DFT results

- c-ZrO<sub>2</sub> (111) slab in vacuum (Fm-3m, 5 cation layers), with 1 HF taken up on each face per 45 Å² cell: PBEsol on r²SCAN+rVV10 geometries (remark: not checked against measurements) energy of the crystal that it was cut from relative to the bulk monoclinic (P21/c) phase 143.3 meV per cation